Calculated properties

Task: estimate the r2SCAN meta-GGA result for Cu2HgGeSeS3 (space group Cm).
Answer: C44 36.9 GPa, C55 37.0 GPa, C66 17.4 GPa, C15 -1.3 GPa, C25 0.5 GPa and C35 -0.7 GPa